{"compound": "trigonal ZrPt3Se5Te3", "space_group": "P3m1, trigonal", "method": "HSEsol", "near-Fermi-level density of states (DOS, window half-width ≈ 0.4 eV) [states/eV per atom]": 0.254}
{"compound": "tetragonal Sc5Al3N8", "space_group": "P4mm, tetragonal", "system": "neutral interstitial O, 32-atom cell, from the pure elements", "method": "DFT (r2SCAN)", "energy of formation [eV]": -0.2}
{"compound": "monoclinic FeRuP2", "space_group": "C2, monoclinic", "method": "PBEsol+DMFT", "maximum PM-phase persistent d-shell moment [μB]": 0.310, "largest instantaneous d-shell magnetic moment [μB]": 1.733, "quasiparticle mass enhancement": 1.389}
{"compound": "orthorhombic CaAg2SiSe4", "space_group": "I222, orthorhombic", "method": "TASK", "harmonic mean of the directional hole effective masses [m0]": 0.354}